Calculated properties

According to r2SCAN+rVV10, a single H adatom on clean MgO(100) has an adatom–O bond length (shortest) at the lowest-barrier diffusion transition state of 1.40 Å, a zTS − z_top(clean) for the lowest-barrier hop of 1.38 Å, a Bader charge at the saddle point for the most favorable hop of -0.17 e and a magnitude of the adatom's Hirshfeld spin moment at the transition state of the lowest-barrier hop of 0.42 μ_B.
At the HISS level, Nb incorporated on the Zr sublattice in monoclinic zirconia (spin-polarized, total moment 1 μB at charge state 0 and 2 μB at charge state -1) (remark: such values missed their lab check) shows an E_rel (q = 0, from the q = -1 geometry) of 1.00 eV, a HR factor, q = 0, starting at the q = -1 geometry of 15, a 1D effective phonon energy ħΩ, charge 0, 0/-1 CCD of 59 meV, an E_rel (q = -1, from the q = 0 geometry) of 0.98 eV, a HR factor, q = -1, starting at the q = 0 geometry of 16 and a 1D effective phonon energy ħΩ, charge -1, 0/-1 CCD of 57 meV.
According to PBEsol (partly with r2SCAN force constants) + T-matrix and Boltzmann transport, Br on O's site in β-Ga2O3 in C2/m (threefold (two octahedral Ga neighbors) O site, charge +1, no free-carrier scattering, 1e20 defects/cm³, averaged over directions) (remark: the same calculation in r2SCAN missed its lab check on dopants that give free carriers; the defect's scattering is probably a little low) has a 300 K lattice thermal conductivity with phonon MFPs boundary-limited to 20 nm of 4.97 W/(m·K), a 300 K lattice thermal conductivity with phonon MFPs boundary-limited to 100 nm of 7.65 W/(m·K) and a 300 K lattice thermal conductivity with phonon MFPs boundary-limited to 1000 nm of 11.3 W/(m·K).
According to rev-vdW-DF2, SiMe4 adsorbed on bare Al(111) (molecular adsorbate, areal density 0.91 nm⁻²) (remark: the same calculation in r2SCAN+rVV10 missed its lab check) has an energy of adsorption, negative when adsorption is favorable of -0.35 eV.
According to RPBE, migration of the Pd_Co–V_Co pair in hcp cobalt (path: the lowest for long-range travel) (remark: a rival form or path lies close; this method missed its lab check) has a lowest eigenvalue of the saddle-point elastic dipole tensor relative to the orientation-averaged ground state (positive for lattice expansion) of -2.1 eV, a middle eigenvalue of ΔP = P_saddle − ⟨P_ground state⟩, with ⟨ ⟩ the average over orientations (positive for lattice expansion) of 2.6 eV and a ΔP_max, largest principal elastic dipole of the transition state after subtracting the orientation-averaged ground-state dipole (positive for dilatation of the crystal) of 5.9 eV.
According to DFT-r2SCAN, an O atom (bonded to 3 Ga; 2.51 Å from the defect) at an O vacancy holding one H (charge -1; as H on metal; the missing O was bonded to 1 In and 2 Ga; nearest metals Ga at 1.6 Å, In at 1.7 Å, Ga at 2.2 Å, Ga at 3.3 Å and In at 3.4 Å) in non-crystalline In-Ga oxide of metal composition In:Ga = 1:5 (remark: not checked against measurements; a learned potential made the glass; metals trap two of the electrons, and in HSE06 such forms are almost never as stable as charge +1; includes a lasting rearrangement of the glass; without the cell's charged background, about 0.2 eV higher per unit of positive charge; with the core hole its sign may differ) has an initial-state chemical shift of the O 1s binding energy from its mean in the defect-free film of -0.10 eV and an initial-state O 1s core-level binding energy shift relative to the same atom in the defect-free structure of -0.06 eV.
According to PBEsol ΔSCF on r2SCAN+rVV10 geometries, an F atom (bonded to Mo; F-Mo 1.80 Å; one of 2 alike) of intact adsorbed MoF6 on fluorinated monoclinic HfO2(001), with 7.6 bridging F per nm² (coverage 0.95 per nm²) (remark: not checked against measurements; one of several forms of this termination; the surface is metastable, as it has a lower form; partly dissociated, with a bond stretched by over 18%; at best metastable, as a reacted form is lower; less sure, as electrons probably drifted into a level that the hole pulls down) has a F 1s core-level shift (CLS) from the line of F bound to Mo in gas-phase MoF6 of -1.26 eV.
According to DFT-HSE06, interstitial Cl in amorphous In-Ga-Zn oxide (In:Ga:Zn = 2:3:1) (remark: a learned potential made the glass; not checked against measurements; a lower hop is often missed; one hop doesn't show how mobile it is) has a spread (standard deviation) across sites of the lowest one-hop diffusion barrier of Cl, charge -1 of 0.55 eV.
According to DFT-PBEsol, polar o-ZrO2 with 3.12% of the cations replaced by Zn and 1.56% of the O sites left vacant as compensation ((001)-oriented film at +2% biaxial strain, single Zr31ZnO63 special quasirandom structure) (remark: not checked against measurements) has a lattice parameter a of 5.356 Å, a unit-cell dimension along the b axis of 5.150 Å and a c-axis lattice constant of 5.023 Å.
At the r2SCAN+rVV10//rev-vdW-DF2 level, the reaction HCOOH* → HCOO* + H* on Ru(0001) precovered with 0.6 cymene per nm² (1.59 nm² cell, cymene: p-cymene) (remark: the same calculation in rev-vdW-DF2 missed its lab check on clean surfaces' barriers; the clean surface's cell may differ in width) shows a ΔETS relative to the clean surface (gas-phase reference for both) of -0.01 eV.
According to transition-state theory on rev-vdW-DF2 with r2SCAN+rVV10's prefactor, a single Cu adatom on clean GaAs(110) (remark: the same calculation in r2SCAN+rVV10 missed its lab check on barriers; the adatom is metastable, as it's lower once it enters or rearranges the surface; the prefactor is assumed, and may be tenfold off) has a k_hop,2 per path, second-easiest direction (T = 25 °C) of 950000 s⁻¹, a k_hop,2 per path, second-easiest direction (T = 100 °C) of 1.8e+07 s⁻¹, a k_hop,2 per path, second-easiest direction (T = 250 °C) of 5.3e+08 s⁻¹ and a k_hop,2 per path, second-easiest direction (T = 400 °C) of 3.5e+09 s⁻¹.
According to rev-vdW-DF2//r2SCAN+rVV10, the reaction F* + SiF3* → SiF4 (ligand's removal by a reducing agent's fragment; following SiF4 → SiF3* + F*; the grafted Si is bonded to two Cu of the surface) on uncovered Cu(111) surface (0.88 nm² simulation cell) (remark: not checked against measurements) has an activation energy Ea of 0.26 eV and an Ea,rev (from adsorbed products) of 0.20 eV.
At the r2SCAN+rVV10//rev-vdW-DF2 level, the dissociation of WO2* into WO* and O* on the Si-terminated (112) surface of tetragonal WSi2 precovered with 12.1 O atoms/nm² (periodic surface cell of 1.24 square nanometres) (remark: the same calculation in rev-vdW-DF2 missed its lab check on clean surfaces' barriers; the surface itself rearranges; the layer rearranges into a higher form than its reference, and a lower one may exist; an adsorbed state may be short-lived; may include a further rebuilding of the surface; no saddle, and the path may rise further) shows an energy barrier of the proposed pathway from the adsorbed reactant of 1.81 eV.
According to RPBE//rev-vdW-DF2, adsorbed cyclo[CH2CH2CH2CH2CH2] on Al-terminated ZrAl3(110) in the D0₂₃ structure (remark: the same calculation in rev-vdW-DF2 missed its lab check) has an Ead (negative = bound) of 0.15 eV and a formation energy ΔEf with respect to gaseous CH4 and H2 of 4.26 eV.
According to PBEsol ΔSCF on r2SCAN geometries, Pd incorporated on the Ga sublattice in gallium phosphide (charge -3, atom: P with 3 Ga at 2.30 Å and 1 Pd at 2.31 Å, 2.3 Å from the defect) (remark: such values missed their lab check, which had only other elements; one k-point can split like atoms by about 0.3 eV) has a P 2p core-level shift relative to the perfect crystal of -1.24 eV.
At the r2SCAN with a full core hole level, an O atom (neighbours Ga at 1.83 Å (which has 4 O), Zn at 1.98 Å (4 O), In at 2.16 Å (5 O), Zn at 2.49 Å (5 O)) in low-density a-InGaZnO4 (ρ = 5.53 g/cm³) (defect-free, melt-quenched sample 6, broadened by 1 eV, energy scale aligned to the experimental peak of ZnO) (remark: such values missed their lab check; a learned potential made the glass) shows an O K-edge XANES onset energy at σ = 0.25 Mb of 532.13 eV, an O K-edge XAS intensity-weighted average energy (IWAE, 528–548 eV) of 538.40 eV, an O K-edge NEXAFS peak position (1st of 2) of 534.2 eV and an O K-edge XAS peak position (peak 2 of 2) of 537.9 eV.
At the RPBE//r2SCAN+rVV10 level, the reaction O-H* + Ge2H6 → O-GeH3* + GeH4 (first ligand exchange; GeH3 = germyl) on α-cristobalite SiO2(101) surface with 4.9 single silanol groups/nm² (computational cell spanning 1.63 nm^2) (remark: r2SCAN+rVV10 missed its lab check on barriers) shows an activation energy Ea measured from the adsorbed state of 1.85 eV, a TS energy relative to isolated reactants of 2.12 eV, an activation barrier for the reverse reaction, starting from the adsorbed products of 1.78 eV and an overall ΔE‡ including the desorption step (greatest rise from any state to any that follows it) of 2.12 eV.
At the DFT-HSE06 level, Rh on Ge's site in rutile GeO2 in P42/mnm (charge +1, spin 1, about D2h symmetry, nucleus: Rh with 6 O at 1.91 to 1.92 Å, part of the defect and with the most spin) (remark: transition-metal guests' couplings missed their lab check; the orbital term is left out, and may be large) shows a ¹⁰³Rh isotropic hyperfine coupling constant A_iso of 37.6 MHz and an anisotropic ¹⁰³Rh hyperfine constant b (A∥ = a + 2b) of -10.4 MHz.
According to RPBE//rev-vdW-DF2, the surface reaction CH2CH2C(O)CHCCCH_ads → CH2CH2CO_ads + CHCCCH_ads over Ir(100) (remark: close to its periodic image, so may depend on the cell's size; the barrier may be too low, as DFT didn't follow the whole path) has an energy barrier for the surface reaction from the adsorbed initial state of 0.71 eV.
According to rev-vdW-DF2//r2SCAN+rVV10, the reaction OH(surface) + HCl(g) → Cl(surface) + H2O(g) on OH-covered am-Al2O3 in a rearranged geometry, with 5.4 × 10¹⁴ OH/cm² replaced by Cl (in-plane supercell area: 1.11 nm2) (remark: not checked against measurements; a rebuilt layer, which a real surface needn't reach; one patch of a glass that a learned potential made) has a mean reaction energy between 3.6 nm⁻² and this coverage of 0.34 eV.
At the harmonic transition-state theory on r2SCAN+rVV10//rev-vdW-DF2 level, the reaction ScCp2Cl* + SiH3* → ScCp2* + SiH3Cl* on Sc/Si-terminated ScSi(010) (axes c < a < b) (remark: the same calculation in rev-vdW-DF2 missed its lab check on barriers) shows a log10 of the forward rate coefficient in s⁻¹ per surface site at 200 °C, for unit coverages of the reactants of -6.2, a log10 of the forward rate coefficient in s⁻¹ per surface site at 300 °C, for unit coverages of the reactants of -3.2, a log10 of the forward rate coefficient in s⁻¹ per surface site at 400 °C, for unit coverages of the reactants of -1.0 and a log10 of the site-normalized backward rate constant in s⁻¹ at unit coverages, 300 °C of 10.2.
According to HSE06 on r2SCAN geometries, a Zn atom (bonded to 3 O; to 4 O without the defect; 1.66 Å from the defect) at an O vacancy (charge 0; the missing O was bonded to 1 In and 2 Zn; nearest metals Zn at 1.7 Å, Zn at 1.8 Å, In at 1.8 Å, In at 3.2 Å and Ga at 3.5 Å) in amorphous In-Ga-Zn-O (In:Ga:Zn = 3:1:2) (remark: such values missed their lab check; a learned potential made the glass) has a C_Q (e²qQ/h) of ⁶⁷Zn of -13.3 MHz.
At the DFT-r2SCAN level, interstitial Na in cubic La2O3 in Ia-3 shows a Q_Bader(Na), q = +1 of 0.83 e.
At the PW6B95-D3(BJ)//ωB97X-D3(BJ) level, the vapor-phase conversion of SnH(CH3)3 and BH3 into SnH2(CH3)2 and BH2CH3 by exchange of ligands (remark: not checked against measurements) shows a ΔrH(298 K) of -34.3 kJ/mol.
At the r2SCAN molecular dynamics level, the recoil ejection of F from the surface of initially bare diamond(100), with symmetric dimers (2×1), then modified (added F: 7.9 per nm²) (kick along the outward normal to the F atom, which has 1 F-C bond to the surface and is outermost, 1.01 nm² cell at 0 K, one trajectory after a recoil of 5.645 eV) shows an outward normal displacement of F at t = 7.58 fs of 0.53 Å, an outward normal displacement of F at t = 17.68 fs of 1.05 Å, an outward normal displacement of F at t = 32.22 fs of 1.55 Å and an outward normal displacement of F at t = 50.41 fs of 2.02 Å.
According to HISS, a P–Mg defect pair (P_C–Mg_Si) in 4H-silicon carbide in P63mc, #186 (on the quasi-cubic site of C and the quasi-cubic site of Si, net spin 2 μB at charge +1 and 1 μB at charge 0) (remark: the spin is unsure; this method missed its lab check) has a (+1/0) charge transition level above the VBM of 0.70 eV and a (+1/0) charge transition level below the CBM of 2.98 eV.
According to LAK on r2SCAN geometries, an O atom (bonded to 1 In and 3 Zn at 1.94 to 2.15 Å) in non-crystalline In-Zn oxide of metal composition In:Zn = 1:3 (pristine, quenched model 6) (remark: such values missed their lab check; a learned potential made the glass) has a ¹⁷O quadrupole coupling C_Q (eQV_zz/h) of -1.97 MHz.
According to r2SCAN+rVV10, the reaction N-H* + SiMe2Cl2 → N-SiMe2Cl* + HCl (first ligand exchange) on NH2/NH-terminated β-Si3N4(0001) (6.0 and 6.0 nm⁻², respectively) (computational cell spanning 1.50 nm^2) (remark: this method missed its lab check on barriers) has an activation energy Ea measured from the adsorbed state of 0.68 eV and a TS energy relative to isolated reactants of 0.23 eV.
According to DFT-r2SCAN, Zr substituting for Al at the (211) twin boundary in θ-CuAl2 (substituting on the most open Al site, one solute atom per 0.74 nm²) (remark: not checked against measurements) has an E_seg relative to a substitutional site in bulk CuAl2 (negative if bound) of 0.13 eV.
At the r2SCAN+rVV10//rev-vdW-DF2 level, the elementary step SiH4(ads) + F(ads) → SiH3(ads) + HF(ads) on C54-TiSi2(131) (Si/Ti termination, axes a < b < c) (remark: the same calculation in rev-vdW-DF2 missed its lab check; a lower path, on which other bonds change too, may exist) shows a barrier height from the separately adsorbed reactants of 1.93 eV.
At the DFT (LDA) level, Pca2₁ ZrO2 with 3.12% Al on cation sites and 1.56% Cl on anion sites (stress-free, Zr31AlO63Cl SQS supercell, one configuration) (remark: not checked against measurements) shows a mean electronic dielectric constant of 5.46.
At the HSE06 ΔSCF on r2SCAN+rVV10 geometries level, an F atom (in F5Ta; bonded to Ta, and to Si of the surface) of reacted TaF5 (turned into ClF5Ta (with Cl from the slab, on Si)) on Cl–Si(100)(2×1) with one Si–Cl bond per dimer atom (at a coverage of 0.85/nm²) (remark: not checked against measurements; other products may be lower) shows a ΔBE F 1s vs. gaseous TaF5 reference averaged over 5 F atoms bonded to Ta of -0.96 eV.